Computed values

aqueous [Cd(C3H4N2)2(H2O)4]²⁺, octahedral, singlet, ligand bound by 2 ring N, protonated at ring N ×2; ligand, in any protonation state: pyrazole | B3LYP-D4/C-PCM with no outer waters | cadmium–ring nitrogen bond length: 2.274 Å | shortest Cd–O(water) distance: 2.365 Å | length of the longest cadmium–water bond: 2.427 Å